compound & space group & case & functional & remark & valence band maximum below the vacuum level [eV] \\
\hline
GaInSe2 & P63mc, no. 186 & two-dimensional (2D) nanosheet, number of layers: 3 & r²SCAN+rVV10 & doubtful & 5.34 \\
SSe2TeZn4(100) surface & I-42m, no. 121 & slab thickness = 14.2 Å & r²SCAN+rVV10 & - & 4.83 \\